Computed values

DFT-PBEsol gives K2FeRuO6 [R3m] (-1.5% uniaxial strain along [0001]) a calculated band gap of 0.00 eV.